Simulation summary

Q: What does rev-vdW-DF2 give for the reaction NH$_{3}$* + O* → NH$_{2}$* + OH* on the Ir(111) surface (remark: this method missed its lab check)?
A: The ΔE‡ from the separately adsorbed reactants is 1.03 eV.

Task: estimate the r2SCAN+rVV10 result for the etch step F2(g) → F (on a further Si) + F (on the site's own Si and its neighbour Ge), with the surface's Si-Ge parted (the first reaction of F2 near the Si-Si back bond of (*Ge)(*GeF)(*Si)SiF) on F-covered Si$_{0.5}$Ge$_{0.5}$(100) surface (2×1, 1 F on each dimer atom) (at a site with one Si that starts bonded to F at 1.59, Si at 2.35, Ge at 2.39 and Ge at 2.47 Å, 1.22 nm² cell) (remark: one random arrangement of the alloy; the saddle may be that of another motion).
Answer: ZPE(TS) − ZPE(adsorbed reactant) -0.02 eV and zero-point correction to the barrier measured from the separated reactants 0.01 eV

Task: estimate the rev-vdW-DF2 result for SiIN(CH3)2 adsorbed on Si-terminated tetragonal WSi2(112) (remark: this method missed its lab check; some starts fell apart, so it may be short-lived).
Answer: formation energy against CH$_{4}$(g), NH$_{3}$(g), SiH$_{4}$(g), HI(g) and H$_{2}$(g) -0.64 eV

Q: What does PBE0-D3(BJ)//ωB97X-D3(BJ) give for dissociative ionization of gas-phase B(GeH$_{3}$)Cl$_{2}$ by electron impact to give B(GeH$_{3}$)Cl⁺ + Cl + 2e⁻ (remark: not checked against measurements)?
A: The reaction threshold energy from thermochemistry at 0 K is 11.97 eV.

Q: What does r2SCAN-D4//PBE0-D3(BJ) give for the gas-phase reaction Al(C2H5)2(CH3O) → Al(C2H5)2 + CH3O (remark: not checked against measurements)?
A: The heat of reaction, ΔH, at 298 K is 454.7 kJ/mol.

Q: What does r2SCAN + T-matrix and Boltzmann transport give for substitutional Na on the Si site (NaSi) in 3C-silicon carbide (neutral, 3 unpaired electrons) (remark: this method missed its lab check; leaves out scattering by the defect's spin or reorientation; may not be converged in the phonon mesh; the change in the bonds probably reaches beyond the atoms calculated)?
A: The defect density required to reduce the lattice thermal conductivity by 10% at 300 K is 3.1e+18 per cm³ and the defect density required to reduce the lattice thermal conductivity by 50% at 300 K is 6.9e+19 per cm³.

Task: estimate the transition-state theory on rev-vdW-DF2//r2SCAN+rVV10 result for bis(ethylcyclopentadienyl)ruthenium adsorbed on β-Si$_{3}$N$_{4}$(0001) surface with OH and NH densities of 6.0 and 6.0 nm⁻², respectively (1.50 nm² cell, gas at 10 Pa) (remark: not checked against measurements; the slab has a lower form).
Answer: log10 of the fractional coverage of physisorbed or chemisorbed intact molecules in equilibrium with the gas at 250 °C, not counting reactions -7.4

Q: What does PBE0-D3(BJ)/SMD//B3LYP-D4 with 12 explicit outer waters give for the reaction of [Ni(H$_{2}$O)$_{6}$]²⁺ with C$_{2}$H$_{3}$N$_{4}$⁻ in water to give [Ni(C$_{2}$H$_{4}$N$_{4}$)(OH)(H$_{2}$O)$_{4}$]⁺ and H$_{2}$O (ligand, in any protonation state: 3-amino-1,2,4-triazole) (remark: the same calculation in ωB97M-V/SMD missed its lab check; the method's mean absolute error on like measurements is 2.2 log units)?
A: The log10 of the complex formation constant at 25 °C is 7.6.